| Crystal | Symmetry | Case | Theory | Remark | Result |
|---|---|---|---|---|---|
| LaIrIn2 | Cmcm | - | r2SCAN | - | lattice constant a 4.435 Å; lattice constant b 10.29 Å; lattice constant c 8.203 Å; density 9.954 g/cm³; mean distance to the nearest neighbour 2.841 Å; shortest distance between two atoms 2.830 Å |
| (110) Zr2PdGa surface | P4/mmm | t_film = 6.4 Å | PBEsol | - | density of states within about 0.2 eV of the Fermi level 0.859 states/eV per atom |
| (100) Ag7Cu2 surface | C2/m | t_film = 4.3 Å | BEEF-vdW | doubtful: it includes the strain energy of another functional's geometry | surface energy 0.89 J/m² |
| Ag5Pb2O6 | P-31m | neutral point defect B_i, 26 atoms/cell | r2SCAN | - | largest shift of a host atom 1.145 Å |
| CrSi2-type NbGe2 | - | neutral point defect Nb_Ge, 27 atoms/cell | r2SCAN | - | density of states within about 0.4 eV of the Fermi level 0.362 states/eV per atom |
| stannite-type Cu2HgSnSe4 | - | point defect Mg_Sn, on 1 of 4 sublattice sites | r2SCAN-L | - | calculated gap between filled and empty levels 0.000 eV |
| quadruple perovskite AgCu3V4O12 | - | neutral point defect Vac_O, 40 atoms/cell | r2SCAN | doubtful: the cells may be in different spin or electronic states, so their differences needn't come from the stated change | density of states within about 0.4 eV of the Fermi level 0.282 states/eV per atom |
| K3ZrNb2O9 | P-3m1 | neutral Zr interstitial, 30-atom cell, from the pure elements | r2SCAN | - | formation energy -3.30 eV |
| (110) Cu2HgGeS2Te2 surface | Fmm2 | t_film = 8.7 Å | SG4 | doubtful: the cells may differ in a second way, such as a distortion that only some of them made, so their differences needn't come from the stated change | electron affinity 4.55 eV |
| GeSi3C3Sn | Pm | point defect Bi_Sn, on 1 of 4 sublattice sites | HSE06 | - | density of states within about 0.4 eV of the Fermi level 0.051 states/eV per atom |
| Sc3AuGa2 | P4/mmm | - | PET-OMat-S (machine-learned potential) | - | shear modulus (Hill average) 31.13 GPa; Young's modulus (Hill average) 83.00 GPa; elastic constant C11 98.57 GPa; elastic constant C12 78.64 GPa; elastic constant C13 74.31 GPa; elastic constant C33 95.51 GPa |
| ordered Ga0.75Al0.25Se0.625S0.375 | P3m1 | neutral point defect H_i, 48 atoms per supercell, pure elements as reference | HSE06+D3(BJ) | doubtful: it includes the strain energy of another functional's geometry | formation energy 1.69 eV |
| Pt5InBi | P4/mmm | point defect Sn_Bi, on 1 of 4 sublattice sites | HSE06 | - | substitution energy -0.98 eV |
| Sr2CoNbO6 | Fm-3m | point defect As_O, on 1 of 24 sublattice sites | HSE06 | - | calculated gap between filled and empty levels 0.742 eV; net spin moment of the cell 13 μB; largest spin moment on one atom 3.196 μB |
| ZrPdSi | P-62m | (10-10) surface, 22.8 Å film | MS1 | - | work function 3.12 eV |
| (110) CuAl4 surface | I4/mmm | t_film = 4.0 Å | PBEsol | - | surface energy 1.26 J/m² |